Pd₄Mg₄LiGeSb₃ (#25) / r2SCAN+rVV10 / formation energy: -0.62 eV per atom
ordered YGa₀.₅Al₂.₅ (#123) / GGA-PBEsol / formation energy: -0.47 eV per atom
Nb₉Bi₂O₇ (#107) / r²SCAN / formation energy: -1.66 eV per atom
TaCrO₄ (#10) / r2SCAN+U / formation energy: -2.80 eV per atom
Au₂Pd₅O₈ (#71) / r²SCAN / formation energy: -0.45 eV per atom
NiMo₇Sc₂ (#123) / r²SCAN / formation energy: -0.07 eV per atom
BeMgSiO₄ (#62) / r²SCAN / formation energy: -2.96 eV per atom
AgPt₂HfLi₂ (#123) / GGA-PBEsol / formation energy: -0.66 eV per atom
rock-salt LaTe (#225) / GGA-PBEsol / formation energy: -1.60 eV per atom; vs lab value: formation enthalpy -279.2 kJ/mol, or -1.447 eV/atom (298 K, Knudsen effusion mass spectrometry)
TiCu₂Rb₂Te₄ (#132) / r2SCAN+rVV10 / formation energy: -0.83 eV per atom
ordered Na₀.₂Li₀.₈F (#36) / r²SCAN / formation energy: -3.09 eV per atom
ordered Ga₀.₅Al₀.₅Bi (#115) / r²SCAN / formation energy: -0.01 eV per atom